Computed values

According to an optimally tuned hybrid (PBE-based), monoclinic ordered In₂Te₃.₅Se₁.₅ (No. 6) has a tuned short-range exact-exchange admixture of 25.7 % and a quadratic spread of the Wannier function used to tune the functional of 3.17 Å².

At the r²SCAN+rVV10 level, monoclinic RhSiSe (No. 14) shows a shear modulus G of 81 GPa and a Young's modulus of 204 GPa.